According to DFT-HSE06, a Mg–Zr defect pair (Mg_Al–Zr_Al) in alpha-alumina [No. 167] (charge +1, spin 1/2, about C1 symmetry, nucleus: O with 3 Al at 1.84 to 2.02 Å and 1 Mg at 2.37 Å, with the most spin) has a principal ¹⁷O hyperfine value (smallest in size) of 46.1 MHz, a principal ¹⁷O hyperfine value (middle in size) of 46.4 MHz, a principal ¹⁷O hyperfine value (largest in size) of -243 MHz and a core-polarization part of the isotropic ¹⁷O hyperfine coupling of 81.2 MHz.
At the DFT-HSE06 level, a N–F defect pair (N_O–Fᵢ) in monoclinic zirconia (charge -1, spin 1/2, on the O site with 3 Zr at a mean 2.09 Å, about C1 symmetry, nucleus: O with 3 Zr at 2.05 to 2.11 Å, 2.45 Å from the atom with the most spin) (remark: this charge is never the stable one) shows a principal ¹⁷O hyperfine value (smallest in size) of -18.7 MHz, a principal ¹⁷O hyperfine value (middle in size) of -19.1 MHz, a principal ¹⁷O hyperfine value (largest in size) of -53.9 MHz and a core-polarization part of the isotropic ¹⁷O hyperfine coupling of 9.55 MHz.
At the DFT-HSE06 level, a La–Zr defect pair (La_Hf–Zr_Hf) in monoclinic hafnium oxide [No. 14] (charge +1, spin 1, about C1 symmetry, nucleus: O with 1 Zr at 2.05 Å, 1 Hf at 2.22 Å, 1 O at 2.29 Å and 1 La at 2.34 Å, with the most spin) shows a principal ¹⁷O hyperfine value (smallest in size) of 7.66 MHz, a principal ¹⁷O hyperfine value (middle in size) of 7.82 MHz, a principal ¹⁷O hyperfine value (largest in size) of -111 MHz and a core-polarization part of the isotropic ¹⁷O hyperfine coupling of 34.1 MHz.
According to DFT-HSE06, Na on Mg's site next to a vacancy of O in MgO [Fm-3m] (charge 0, spin 1/2, about C4v symmetry, nucleus: O with 6 Mg at 2.09 to 2.14 Å, 3.67 Å from the atom with the most spin, mean of 4 alike) has a principal ¹⁷O hyperfine value (smallest in size) of -13.1 MHz, a principal ¹⁷O hyperfine value (middle in size) of -13.1 MHz, a principal ¹⁷O hyperfine value (largest in size) of -22.0 MHz and a core-polarization part of the isotropic ¹⁷O hyperfine coupling of 2.08 MHz.